First-principles data

optB88-vdW//rev-vdW-DF2 gives the surface reaction CNH$_2$_ads → NH$_2$_ads + C$_{ads}$ on Si-terminated MoSi$_2$(112) in the tetragonal phase (remark: not checked against measurements; the surface itself rearranges) a ΔE of reaction with adsorbates at infinite separation of -0.35 eV.